## Sn₇Ge₄Si (space group P3m1, trigonal), neutral silicon-on-germanium antisite defect (site 1 of 4), 36-atom supercell, referenced to the pure elements
SevenNet-0 (machine-learned potential) results
E_form: 0.27 eV

## Na₃Ba₂CaSb₂Bi (space group Amm2, orthorhombic)
HSE06 results
ρ: 4.590 g/cc
nearest-neighbor distance averaged over all atoms: 3.289 Å
lattice parameter a: 4.971 Å
cell length b: 14.29 Å
c: 8.518 Å
mean separation ⟨d⟩ between barium and its 15 closest neighbors: 3.915 Å

## PbRu₂O₆ (space group P3̄1m, trigonal)
HSE06 results
remark: doubtful: it includes the strain energy of another functional's geometry
ΔEf: -0.80 eV atom⁻¹

## K₂MgCoH₆ (space group P3̄, trigonal)
optPBE-vdW results
DOS within ~0.4 eV of EF: 0.288 states/eV per atom

## Sr₅LuO₁₂ (space group P1, triclinic), middle dopant pair
HSE06 results
calculated width of the largest electronic gap close to EF: 4.462 eV
calculated occupied-unoccupied gap: 4.462 eV

## YScAlInN₄ (space group Cm, monoclinic)
WC results
calculated E_gap: 1.25 eV

## La₂PtPdP₂ (space group P6̄m2, hexagonal), sulfur-for-phosphorus substitution (next to 3 Pd), 1/8 substitution
PET-OMat-S (machine-learned potential) results
substitution energy E_sub: -0.27 eV

## Ti₅Co₂ (space group P1̄, triclinic), scandium-for-titanium substitution (12-fold site), 1/20 substitution
PBEsol results
substitution energy E_sub: 0.44 eV